Computed values

compound & symmetry & case & theory & remark & result & lab value \\
\hline
Cd2MgSe3 & No. 156 & - & MN12-SX & - & calculated Eg (direct) 1.865 eV & - \\
CaMgS2 & No. 63 & - & DFT (r2SCAN) & - & average volume per atom 22.3 Å^3/atom & - \\
cristobalite silicon dioxide & No. 92 & - & HSE06+BSE & - & binding energy of the lowest zero-momentum exciton 1.204 eV; refractive index n at 589 nm with electron-hole interaction 1.551 & refractive index 1.487 (low-cristobalite, at 589 nm, 298 K, synthetic, mean index, white light, immersion); SiO2 (α-quartz, P3121): exciton binding energy 0.6 eV (single crystal, approximate, absorption edge minus first exciton peak) \\
CuAu-ordered copper aluminum sulfide & - & - & GLLB-SC & - & calculated band gap 3.47 eV & CuAlS2 (chalcopyrite, I-42d): band gap 3.6 eV \\
AlRu6Si & No. 123 & - & DFT-PBEsol & - & average volume per atom 13.3 Å^3/atom & - \\
C6Mn2N6Ru & No. 162 & - & hybrid DFT (HSE06) & not the ground state & average volume per atom 14.5 Å^3/atom & - \\
CrF6Zn & No. 148 & +1.2% uniaxial strain parallel to [0001] & MACE-MPA-0 (machine-learned potential) & without LO-TO splitting & highest optical phonon frequency at Γ 565 cm⁻¹ & - \\
IrRh & No. 123 & - & DFT (r2SCAN) & - & resistivity–mean free path product in the basal plane 3.653 10⁻¹⁶ Ω m²; bulk resistivity × MFP, c direction 3.814 10⁻¹⁶ Ω m² & - \\
SrAgSi3 & I4mm & +1.2% biaxial strain in the (110) plane & r²SCAN-L & - & average volume per atom 20.1 Å^3/atom & - \\
RuTaTi2 & No. 123 & - & PET-OMat-S (machine-learned potential) & - & shear modulus (VRH average) 67.78 GPa; Young's modulus (Voigt–Reuss–Hill average) 179.5 GPa; elastic constant C11 270.7 GPa; elastic constant C12 136.6 GPa; elastic constant C13 120.2 GPa; elastic constant C33 242.1 GPa & - \\
BaTiN2 & I-42d & at 20 GPa & DFT-PBEsol & - & average volume per atom 14.2 Å^3/atom & - \\
Ni2AuCd & P4/mmm & -1% uniaxial strain along [100] & DFT (r2SCAN) & - & calculated band gap 0.00 eV & - \\